Simulation summary

HfZr₂TiO₈ (Pmm2, orthorhombic) by AM05 (remark: doubtful: it includes the strain energy of another functional's geometry) -> heat of formation -3.3 eV/atom
La₂Ru₃Fe₃Si₄ (P2/m, monoclinic) by DFT (PBE) -> heat of formation -0.5 eV/atom
tetragonal K₂SnBr₆ (P4/mnc, tetragonal) by DFT (PBE) -> heat of formation -1.3 eV/atom; vs expt.: K2SnBr6 (phase not stated): formation enthalpy -1218 kJ/mol (298 K)
SrAgSeCl (P4/nmm, tetragonal) by PET-MAD-S 1.6 (machine-learned potential) -> heat of formation -1.7 eV/atom
AuIn₃ (P6₃/mmc, hexagonal) by SevenNet-0 (machine-learned potential) -> heat of formation -0.1 eV/atom
LaYPt₄Pb₄ (P4mm, tetragonal) by DFT (PBEsol) -> heat of formation -0.4 eV/atom
V3Pb (P63/mmc) by DFT (PBEsol) -> heat of formation 0.2 eV/atom
Ge₂SbGaTe₅ (P3m1, trigonal) by rVV10 -> heat of formation -0.1 eV/atom
PtIrNi₂Si₄ (Pm, monoclinic) by DFT (PBEsol) -> heat of formation -0.7 eV/atom
Co₃TlN (Pm3̄m, cubic), in the ferromagnetic phase by DFT (PBE) (remark: doubtful) -> heat of formation 0.2 eV/atom
BiSbTe2 (P3m1) by vdW-DF-cx (remark: doubtful: it includes the strain energy of another functional's geometry) -> heat of formation -0.2 eV/atom
Li6MgF8 (Fm-3m) by DFT (PBEsol) -> heat of formation -3.0 eV/atom
Hg₂SSe (P3m1, trigonal) by LAK (remark: doubtful: it includes the strain energy of another functional's geometry) -> heat of formation 0.0 eV/atom
Hf₄NbC₅ (R3̄m, rhombohedral) by DFT (PBE) -> heat of formation -0.9 eV/atom
HgZnS₂ (P3̄m1, trigonal) by rev-vdW-DF2 -> heat of formation -0.4 eV/atom
AlSc₂Ga₃N₆ (P3m1, trigonal) by DFT (PBE) (remark: doubtful: it includes the strain energy of another functional's geometry) -> heat of formation -1.0 eV/atom